First-principles data

An O atom (bonded to 1 In and 2 Ga; 3.97 Å from the defect) at an O vacancy holding one H (charge -1; as H on metal; the missing O was bonded to 3 In and 1 Zn; nearest metals Zn at 1.7 Å, In at 2.0 Å, In at 2.3 Å, In at 2.3 Å and Zn at 3.0 Å) in InGaZnO4 in the amorphous phase was studied in LAK on r2SCAN geometries (remark: such values missed their lab check; a learned potential made the glass; it may ionize in a larger cell; metals trap two of the electrons, and in HSE06 such forms are almost never as stable as charge +1), where its ¹⁷O QCC (C_Q) equals 3.57 MHz.
adsorbed CH3CCH on the Si-terminated (011) surface of MnP-type RhSi (axis convention b < a < c) was studied in rev-vdW-DF2, where its shortest adsorbate-to-substrate C–Si bond distance equals 1.87 Å, its shortest adsorbate-to-substrate C–Rh bond distance equals 2.32 Å, its d(C–H) in the adsorbate equals 1.10 Å and its longest carbon-carbon bond length in the adsorbate equals 1.51 Å.